| crystal | symmetry | case | method | median mean free path (MFP) of heat-conducting phonons [nm] | median group velocity of heat-carrying phonons [km/s] | thermal-conductivity-weighted median phonon lifetime [ps] |
|---|---|---|---|---|---|---|
| SnGeS₂ | Pmc2₁ | 300 K | r2SCAN+rVV10 | 15 | 1.7 | 8.5 |
| CoIn₂O₄ | Fd-3m | 300 K | r2SCAN+U | 220 | 3.0 | 56 |
| Cu₂HgGeTeS₃ | Cm | 300 K | r2SCAN meta-GGA | 42 | 1.7 | 18 |
| Ti₃O₃N₂ | Cmcm | 600 K | r2SCAN meta-GGA | 21 | 4.3 | 3.7 |
| Sr(VO)₂(PO₄)₂ | Fdd2 | 600 K | r2SCAN+U | 12 | 3.6 | 3.6 |
| NdTeCl | P4/nmm | 600 K | r2SCAN+rVV10 | 5.9 | 2.3 | 3.1 |
| Li2BeSiO4 | C2221 | at 600 K | r2SCAN meta-GGA | 29 | 5.0 | 4.8 |
| SrCa₄S₅ | C2/m | 300 K | r2SCAN meta-GGA | 33 | 3.1 | 10 |
| MgInRhO₄ | P4₁22 | 600 K | r2SCAN meta-GGA | 67 | 3.3 | 21 |
| O'3-NaNiO₂ | C2/m | 300 K | r2SCAN+U | 19 | 3.7 | 4.6 |
| TmCrTeO₆ | P-31c | 300 K | r2SCAN+U | 66 | 3.0 | 20 |
| BaNd2O4 | Pnma | at 300 K | r2SCAN meta-GGA | 18 | 2.3 | 7.5 |
| Ba₄Cu₂O₇ | P2₁/c | 600 K | r2SCAN meta-GGA | 25 | 2.5 | 8.4 |
| KPrSiS₄ | P2₁ | 300 K | r2SCAN+rVV10 | 15 | 2.0 | 6.6 |
| La₂ZrS₅ | Pnma | 600 K | r2SCAN meta-GGA | 15 | 2.5 | 4.3 |
| Ba₂GeTe₂S₂ | P2₁/m | 300 K | r2SCAN+rVV10 | 22 | 1.6 | 11 |
| Sr₆YAl(BO₃)₆ | R-3 | 600 K | r2SCAN meta-GGA | 11 | 3.1 | 2.9 |
| BaSr₂O₃ | Immm | 300 K | r2SCAN meta-GGA | 26 | 2.8 | 8.5 |
| BaCa₂MgSi₂O₈ | P-3 | 600 K | r2SCAN meta-GGA | 2.7 | 2.7 | 1.3 |
| MnSeO₄ | Cmcm | 300 K | r2SCAN+U | 18 | 2.5 | 6.5 |
| TbBS3 | Pna21 | at 300 K | r2SCAN meta-GGA | 37 | 2.6 | 12 |
| Ba₄Nb₂WO₁₂ | R3m | 600 K | r2SCAN meta-GGA | 6.4 | 2.6 | 2.0 |
| HoTaO₄ | P2/c | 300 K | r2SCAN meta-GGA | 27 | 2.7 | 9.0 |
| cubic Ho₂O₃ | - | 300 K | r2SCAN meta-GGA | 160 | 2.6 | 52 |
| VWSe2S2 | P-6m2 | at 300 K | r2SCAN+rVV10 | 220 | 2.7 | 47 |
| Sr₄GeN₄ | P2₁/c | 300 K | r2SCAN meta-GGA | 29 | 2.7 | 8.2 |
| MgCoFe₄O₈ | R3m | 300 K | r2SCAN+U | 140 | 3.9 | 31 |
| Bi₄Se₃S₃ | Pmc2₁ | 300 K | r2SCAN+rVV10 | 16 | 1.3 | 11 |
| Mg₃WN₃ | Cmcm | 300 K | r2SCAN meta-GGA | 72 | 3.5 | 18 |
| FeSO4 | Pnma | at 600 K | r2SCAN+U | 4.5 | 2.9 | 1.5 |
| RuS₂ | Pnnm | 300 K | r2SCAN meta-GGA | 88 | 4.0 | 20 |
| Sm₃BeCrS₇ | P6₃ | 600 K | r2SCAN meta-GGA | 22 | 2.4 | 7.3 |